Calculated properties

Task: estimate the r2SCAN ΔSCF on r2SCAN+rVV10 geometries result for a C atom (in C13H17HfO4; bonded to H, O and 2 C) of the adsorbed product of the step O-Hf(MeCp)2(OMe)* + O3 → O-Hf(MeCp)(OMe)(MeCpO3)* (earlier: Hf(MeCp)2Me(OMe) binds at O-H and loses Me as CH4) on silanol-terminated SiO<sub>2</sub> (α-cristobalite, (101) face) with 4.9 single ≡Si–OH sites per nm² (0.61 nm⁻² coverage) (remark: its lab check passed, but had no case like this; the product may have lower forms).
Answer: C 1s BE (vs. E<sub>vac</sub> of the adsorbate-free surface, one-point calibration to experiment) 291.78 eV

Q: What does PBEsol ΔSCF on r2SCAN+rVV10 geometries give for a C atom (bonded to 2 H, O and C) of intact adsorbed SiMe3(OEt) on hydroxylated monoclinic HfO2(-111), with 2.3 terminal OH and 2.3 bridging OH per nm² (coverage 0.76 per nm²) (remark: its lab check passed, but had no case like this)?
A: The C 1s BE (vs. E<sub>vac</sub> of the adsorbate-free surface, one-point calibration to experiment) is 291.56 eV.